Calculated properties

compound & symmetry & case & method & calculated smallest valence-to-conduction band gap at the same k-point [eV] & strain energy per atom [meV atom⁻¹] & mean in-plane stress σ$_∥$ (positive = tensile) [GPa] \\
\hline
monoclinic ordered Ge$_{0.125}$Si$_{0.875}$ & Cm & (001) in-plane biaxial strain of -1.6% & LC-ωPBE & 5.857 & 7.418 & -3.811 \\